| crystal | case | method | remark | standard Gibbs energy change at 25 °C [kJ/mol] |
|---|---|---|---|---|
| aqueous conversion of [Cu(H2P2O7)(H2O)2]⁻ (seesaw, singlet, ligand bound by 2 phosphoryl O, protonated at phosphoryl O ×2) to [Cu(H2P2O7)(H2O)3]⁻ (tetrahedral, singlet, ligand bound by 1 phosphoryl O, protonated at phosphoryl O ×2) | balanced by liquid water; ligand, in any protonation state: pyrophosphate | ωB97M-V/SMD//B3LYP-D4 with 12 explicit outer waters and a learned potential's vibrations | not checked against measurements; unsure by about 10 kJ/mol | 14.0 |
| aqueous conversion of [Zr(C6H5O)(OH)3(H2O)2] (distorted octahedral, singlet, ligand bound by 1 phenolic O) to [Zr(C6H5O)(OH)3(H2O)] (trigonal bipyramidal, singlet, ligand bound by 1 phenolic O) | balanced by liquid water; ligand, in any protonation state: phenolate | r2SCAN-D4/SMD//B3LYP-D4 with no outer waters | not checked against measurements | 21.5 |
| aqueous conversion of [Ru(C2H3O2)(OH)3(H2O)2] (octahedral, triplet, ligand bound by 1 carboxyl O) to [Ru(C2H3O2)(OH)3(H2O)] (trigonal bipyramidal, singlet, ligand bound by 1 carboxyl O) | balanced by liquid water; ligand, in any protonation state: acetate | PBE0-D3(BJ)/SMD//B3LYP-D4 with no outer waters | not checked against measurements | -8.7 |
| aqueous conversion of [Ce(C7H4O3)(H2O)6]⁺ (square antiprismatic, doublet, ligand bound by 1 carboxyl O and 1 phenolic O) to [Ce(C7H4O3)(H2O)7]⁺ (capped square antiprismatic, doublet, ligand bound by 1 carboxyl O and 1 phenolic O) | balanced by liquid water; ligand, in any protonation state: salicylate | PBE0-D3(BJ)/SMD//B3LYP-D4 with no outer waters | not checked against measurements | 9.7 |